First-principles data

Compound & Symmetry & Case & Functional & Volume per atom [Å³ per atom] \\
\hline
ReMoS2Te2 & P3m1 & - & PBE+D3(BJ) & 20 \\
Ru2Co4NiPt & P2/m & -3% isotropic strain within the (010) plane & MACE-MPA-0 (machine-learned potential) & 12 \\
Sc7CCl12 & R-3 & under 8 GPa pressure & PET-OMAD-S (machine-learned potential) & 18 \\
RuNiGe2 & Pmn21 & at 5 GPa & CHGNet 0.3.0 (machine-learned potential) & 14 \\